Calculated properties

At the r2SCAN+D3(BJ) level, Y4O2I3Br in Cm shows a mixing enthalpy with respect to C2/m Y2OBr2 and C2/m Y2OI2 of 1.587 meV atom⁻¹.